First-principles data

Compound; Space group; Case; Functional; Formation enthalpy [eV]
trigonal Ti5NbAl2C4; P3m1; neutral Al antisite on the Ti site (AlTi) (site 3 of 5), 48-site supercell, all Δμ = 0 relative to the elemental phases; r2SCAN+D3(BJ); 1.8